Crystal	Space group	Method	Formation energy from the elements [eV per atom]
Li2NbS4Tl	I-42m, no. 121	r²SCAN	-1.14
Cs2F12Pd3Sc	R-3m, no. 166	r²SCAN	-2.46
MoOF	C2/m	r2SCAN+U+rVV10	-2.13
AgSr2Zn	P4/mmm, no. 123	r²SCAN	-0.19
Br8K2Sn3	C2/m, no. 12	r2SCAN+rVV10	-1.15
MoPd5Ag2	I4/mmm	r²SCAN	-0.05
GaLa2P3Pd4	P-4m2, no. 115	r²SCAN	-1.04
K2LuO8RbV2	P-3m1, no. 164	r²SCAN	-2.81
AlHf4In	C2/m, no. 12	r²SCAN	-0.24
KO6TeV	P-31c, no. 163	r²SCAN	-1.81
Cl10LiNb2OPo4	P1, no. 1	r2SCAN+rVV10	-1.35
F8H2K2Pt	P21/c, no. 14	r²SCAN	-2.16